{"compound": "initially bare ZrN(100), after adsorbing 2.4 Br per nm²", "system": "0.84 nm² cell", "method": "r2SCAN+rVV10", "remark": "from a provisional projection", "avg. ICOHP (Zr–N back bonds, intact), before modification, surface Zr binding 1 added Br [eV]": -3.69, "bond-averaged ICOHP for intact back bonds from surface Zr with 1 added Br to neighboring N, after modification [eV]": -3.29}